[PET-OMat-S (machine-learned potential)] Mo11Cr (Cmmm): bulk modulus = 244 GPa
[PET-OMat-S (machine-learned potential)] CsRbZnFeH₆ (P3m1): bulk modulus = 25 GPa
[MACE-MPA-0 (machine-learned potential)] MgIrRuNiC (Pmmm): bulk modulus = 203 GPa
[PBEsol] Ba₄SrCaN₂Bi₂ (Cmmm): bulk modulus = 43 GPa
[HSE06] Pd₅Sn₂ (P4/mmm): bulk modulus = 148 GPa
[PET-OMat-S (machine-learned potential)] Ba₂Ca₂LiZn (Amm2): bulk modulus = 14 GPa
[r2SCAN] Nb₄FeCu₃ (P4/mmm): bulk modulus = 180 GPa
[PET-OMat-S (machine-learned potential)] Mo₂Re₂FeCoGa₂ (P-4m2): bulk modulus = 225 GPa
[PET-OMat-S (machine-learned potential)] ZnBr₃ (C2): bulk modulus = 4 GPa
[PBEsol] Ta₈Ru₃Cd (P4/mmm): bulk modulus = 219 GPa
[r2SCAN] BaAg₂ (P6/mmm): bulk modulus = 37 GPa
[SevenNet-0 (machine-learned potential)] BaSrSn₂H₁₂ (R-3m): bulk modulus = 33 GPa
[PET-OMat-S+D3(BJ) (machine-learned potential)] Al₂MoO₆ (P-31m): bulk modulus = 236 GPa
[PET-OMat-S (machine-learned potential)] MnFe₆Co (Pmm2): bulk modulus = 145 GPa
[EAM (force field)] Co₅Pd₄Ni (P3m1): bulk modulus = 173 GPa
[SevenNet-l3i5 (machine-learned potential)] Pd₂CuGe (Fm-3m): bulk modulus = 145 GPa
[HSEsol+SOC] rock-salt GaP (Fm-3m): bulk modulus = 109 GPa [measured: GaP (cubic, F-43m): bulk modulus = 89 GPa]
[HSE06] MnGa₂Al₆ (P-62m): bulk modulus = 93 GPa
[MACE-MPA-0 (machine-learned potential)] Cu4ReTe3Se (Cm): bulk modulus = 48 GPa
[MACE-MPA-0 (machine-learned potential)] TiMn2In (P4/mmm): bulk modulus = 97 GPa
[MACE-MPA-0 (machine-learned potential)] Ru3CuAl2 (P3m1): bulk modulus = 184 GPa
[LDA] Zr₂Co₃NiSi₄ (P-4m2): bulk modulus = 207 GPa
[SevenNet-l3i5 (machine-learned potential)] TcPdO₄ (P2₁/c): bulk modulus = 211 GPa
[PET-MAD-S 1.6 (machine-learned potential)] Ti₃Mo₅ (P4/mmm): bulk modulus = 158 GPa
[LDA] Pd₇Ag (Fm-3m): bulk modulus = 220 GPa
[PBEsol] Ir₇Cd (Fm-3m), fixed Ir₇Ga cell: bulk modulus = 391 GPa
[PBEsol] Al₃S₄ (Fd-3m): bulk modulus = 88 GPa
[EAM (force field)] Fe₉Co₂Pd (P4/mmm): bulk modulus = 181 GPa
[PBEsol] Al₅P₂AsSb₂ (I-4m2): bulk modulus = 69 GPa
[PBEsol] Ba₂SrPbS₄ (P2/m): bulk modulus = 51 GPa
[MACE-MPA-0 (machine-learned potential)] Ti₅Ni₄Al (P4/mmm): bulk modulus = 136 GPa
[SevenNet-l3i5 (machine-learned potential)] V₃Mn₅Co₃Zn (P3m1): bulk modulus = 193 GPa